Computed values

Y3Sc2Al3O12 [Ia-3d] / r2SCAN+rVV10 / shear modulus 93 GPa / Young's modulus 236 GPa
zinc-blende ZnPo / r2SCAN+rVV10 / theoretical least direct gap 0.17 eV
Sc3Al [P63/mmc] / r2SCAN / shear modulus 45 GPa / Young's modulus 111 GPa
tetragonal ordered Ge0.5Si0.5O2 [I-4] / a fit to the RPA's screening (on r2SCAN's bands) / inverse range of the screening 1.32 Å⁻¹
rhombohedral ZrTa2C2 [R-3m], (0001) surface plane / r2SCAN / surface energy 3.01 J/m²
monoclinic ZnBe2Te3 [Cc] / r2SCAN / lattice thermal conductivity along a at 300 K by the Boltzmann equation in r2SCAN 18.09 W/(m K) / lattice thermal conductivity along b at 300 K by the Boltzmann equation in r2SCAN 16.04 W/(m K) / lattice thermal conductivity along c at 300 K by the Boltzmann equation in r2SCAN 17.87 W/(m K) / free path beyond which half of the heat is carried at 300 K by the Boltzmann equation in r2SCAN 212.8 nm / mean lattice thermal conductivity with one isotope of each element at 300 K by the Boltzmann equation in r2SCAN 18.83 W/(m K) / share of the heat-carrying phonons' scattering that is by four-phonon collisions at 300 K by the Boltzmann equation in r2SCAN 7.0 %
hexagonal Sc3SnN2 [P63/mmc], (10-10) surface plane / r2SCAN / surface energy 1.35 J/m²
ilmenite-type TiSnO3 [R-3] / r2SCAN+U+rVV10 / share of the heat-carrying phonons' scattering that is by four-phonon collisions at 300 K by the Boltzmann equation in r2SCAN+U 5.0 % / free path beyond which half of the heat is carried at 300 K by the Boltzmann equation in r2SCAN+U 146.6 nm / mean lattice thermal conductivity with one isotope of each element at 300 K by the Boltzmann equation in r2SCAN+U 12.00 W/(m K)
Nb3P [Pm-3n], (110) surface / r2SCAN / surface energy 1.87 J/m²
rhombohedral Ba3IrAu [R3] / optB86b-vdW / formation energy -0.41 eV per atom
triclinic CdGe2O5 [P-1] / G0W0 with the Bethe-Salpeter equation (from r2SCAN) / energy of the lowest direct exciton by G0W0 and the Bethe-Salpeter equation 4.20 eV / theoretical binding energy of the exciton that the optical gap counts 0.26 eV
tetragonal Ag2InGaTe4 [I-4] / HSE06+D3 / magnetic moment 0.00 μB per atom
MgCd2Se2S [Cmc21] / strained cells' levels (r2SCAN, without spin-orbit coupling) / holes' deformation potential 1.4 eV
ZnMnFe4O8 [F-43m], (100) surface / r2SCAN+U / ionization energy 5.24 eV
orthorhombic Sr2Sc2O5 [Pbam], temperature: 300 / HSE06 / lattice thermal conductivity along c at 300 K by the Boltzmann equation in HSE06 2.65 W/(m K)
KCdAs [P4/nmm] / evGW0 from r2SCAN / least direct gap by evGW0 1.00 eV
B8 BaO / r2SCAN0 / theoretical least direct gap 4.82 eV / density 6.27 g/cm³ / energy above competing phases 19 meV/atom; vs measured: BaO (NaCl type, Fm-3m): smallest direct gap 3.98 eV (single crystal, 2 K, direct gap at X point); BaO (halite type, Fm-3m): density 6.02 g/cm³
rhombohedral YBi3S6 [R-3], (21-34) surface plane / r2SCAN+rVV10 / surface energy 0.46 J/m²
monoclinic MgV3O9 [C2/c] / r2SCAN+U / shear modulus 18 GPa / Young's modulus 44 GPa
Pr4SnTe3 [I4/mmm] / r2SCAN / width of the hyperbolic range of photon energy 0.00 eV / chroma C* 5 / lightness L* 64 / redness a* -3 / yellowness b* 4 / least plasma energy over polarisations 3.46 eV
tetragonal ScZnAl2 [P4/mmm], (221) surface plane / r2SCAN / surface energy 1.52 J/m²
ScCo2Sn [Fm-3m] / r2SCAN / density 7.78 g/cm³ / energy above competing phases -16 meV/atom / cohesive energy 4.55 eV/atom / states at Fermi level 0.26 per eV per atom
orthorhombic Fe5Ga3 [Cmmm] / r2SCAN / volume 12.7 Å³ per atom
Ba3Pd4As4 [Pmmm] / r2SCAN / volume 23.6 Å³ per atom
L12 YPd3 [Pm-3m] / r2SCAN / density 9.87 g/cm³ / energy above competing phases -109 meV/atom / cohesive energy 4.99 eV/atom / states at Fermi level 0.31 per eV per atom
rhombohedral Sb2SiTe4 [R-3m] / r2SCAN with spin-orbit coupling / band gap by r2SCAN with spin-orbit coupling 0.03 eV
cubic Ru2TcGa [Fm-3m], (110) surface plane / r2SCAN / work function 4.74 eV
cubic Sc3TeSe3 [I4132] / r2SCAN / volume 24.9 Å³ per atom
rhombohedral Mg2InSbO6 [R3], temperature: 300 / HSE06 / lattice thermal conductivity along c at 300 K by the Boltzmann equation in HSE06 8.42 W/(m K)
orthorhombic Ca7SiN6 [Pbcn] / HSE06 / theoretical least direct gap 2.88 eV
tetragonal Nd2Rh2Pd4B [P4/mmm], (111) surface plane / r2SCAN / work function 3.63 eV
monoclinic Hf2TiC2 [C2/m], (001) surface plane / r2SCAN / surface energy 2.18 J/m²